PET-OMat-S (machine-learned potential) gives NiTiB4 in Cmmm, No. 65 an enthalpy of formation of -0.44 eV atom⁻¹.
PBEsol predicts that WHf4 in I4/m, No. 87 has a volume of 20.2 A^3/atom.